When CaSe (F-43m) is calculated with DD-r2SCANH with spin-orbit coupling, the minimum direct energy gap less the fundamental gap with the dielectric-dependent hybrid DD-r²SCANH is 0.07 eV.